## Ga2TeS (space group P4/mmm), at 3 GPa
DFT-r2SCAN results
remark: doubtful
average DOS within approximately ±0.2 eV of the Fermi level: 0.316 states/eV per atom